According to DD-r2SCANH, MnSe (I-4m2) has a calculated band gap of 3.30 eV. When MnSe (NaCl type, Fm-3m) is measured, the band gap is 2.5 eV.